porous organosilica glass (SiCOH) with Me/Si = 2/3 (simulation cell: Si27C18O45H54), one H2O molecule by r²SCAN on r²SCAN+rVV10 geometries (remark: the same calculation in r2SCAN+rVV10 missed its lab check on average over such films; the glass is a bond-switching model; in some cells one of the path's saddles is unconfirmed, so the barrier may be too low, or a lower path may be missing) -> energy barrier for permeation from the gas phase to the highest saddle point on the most favourable path through the glass, median across 5 simulation cells -0.15 eV, migration barrier from the lowest-energy site to the highest saddle point on the most favorable path through the glass, median across 5 simulation cells 0.19 eV
amorphous SiO2 structure of typical density obtained via bond-switching moves, one Ar atom, single-cell bottleneck in a ring containing 7 silicon and 7 oxygen atoms, center-to-nearest-atom distance 2.22 Å in the pristine glass, closest approach 2.62 Å between Ar and O by r²SCAN on r²SCAN+rVV10 geometries (remark: the same calculation in r2SCAN+rVV10 missed its lab check on average over such films; the glass is a bond-switching model) -> energy barrier for permeation from the gas phase to the highest saddle point on the most favourable path through the glass 1.54 eV, migration barrier from the lowest-energy site to the highest saddle point on the most favorable path through the glass 1.62 eV
H-free a-SiO_xC_y with 9 at.% C (cell composition Si42C10O64), one H2O molecule, single-cell bottleneck in a ring containing 7 silicon, 2 carbon and 5 oxygen atoms, center-to-nearest-atom distance 1.54 Å in the pristine glass, closest approach 1.69 Å between H and O by r²SCAN on r²SCAN+rVV10 geometries (remark: not checked against measurements; the glass is a bond-switching model; for the intact gas, which may also react with the glass) -> energy barrier for permeation from the gas phase to the highest saddle point on the most favourable path through the glass 0.98 eV, migration barrier from the lowest-energy site to the highest saddle point on the most favorable path through the glass 1.39 eV